Computed values

NaBaSrO6I (space group F-43m) was studied in DFT-PBEsol (remark: doubtful: the cell and its end members may not have kept one structure), where its formation energy referenced to the Fm-3m phases of NaBa2O6I and NaSr2O6I equals 5.402 meV per atom.